Calculated properties

Sr4OSe3 (space group R-3m, No. 166)
functional: optPBE-vdW
heat of formation: -2.27 eV/atom

BiPO2F6 (space group P-1, No. 2), with the lattice vectors of SbPO2F6
functional: SevenNet-l3i5+D3(BJ) (machine-learned potential)
remark: without LO-TO splitting
highest optical phonon frequency at Γ: 1114 cm⁻¹

In4Sn (space group C2/m, No. 12), (001) biaxial strain, ε = +0.75%
functional: r2SCAN
near-Fermi-level density of states (DOS, window half-width ≈ 0.2 eV): 0.429 states/eV per atom
strain energy: 0.759 meV/atom
mean in-plane normal stress in the tension-positive convention: 0.611 GPa

Ag2ZnVTe4 (space group I-4, No. 82)
functional: r2SCAN
computed Eg: 0.00 eV

Rb2ZnGeTe4 (space group I-42m)
functional: PBEsol
CBM effective mass: 0.31 m0

WMo5 (space group C2/m, No. 12)
functional: r2SCAN
mean atomic volume: 15.7 Å^3/atom

VSe (space group P63/mmc), -0.8% biaxial strain in the (0001) plane
functional: MACE-MPA-0 (machine-learned potential)
remark: not the ground state
lowest ω_opt(Γ) (< 0 if imaginary): 160.3 cm⁻¹

TaZr3C2N2 (space group Cmmm)
functional: r2SCAN
heat of formation: -1.43 eV/atom

MoIr2Zn (space group P4/mmm)
functional: r2SCAN
mean atomic volume: 14.2 Å^3/atom

ScNiAs (space group F-43m, No. 216), (001) biaxial strain, ε = -1.5%
functional: LDA
mean atomic volume: 15.1 Å^3/atom

TlAlPAs (space group P-4m2, No. 115)
functional: r2SCAN
CBM effective mass: 0.06 m0

Ti2CuAl3 (space group Cmmm, No. 65)
functional: HSE06
near-Fermi-level density of states (DOS, window half-width ≈ 0.2 eV): 0.293 states/eV per atom
G_VRH: 83.29 GPa
Hill-averaged Young's modulus: 203.1 GPa
Poisson's ratio (Voigt–Reuss–Hill average): 0.219
speed of sound (longitudinal, polycrystalline): 7.253 km s⁻¹
polycrystalline shear wave velocity: 4.351 km s⁻¹